First-principles data

Ti4CP2N (P-3m1) by PET-OMAD-S (machine-learned potential) (remark: without LO-TO splitting) → highest zone-center phonon 604 cm-1
AuAsTe (Pnma) by PBEsol (remark: without LO-TO splitting) → highest zone-center phonon 215 cm-1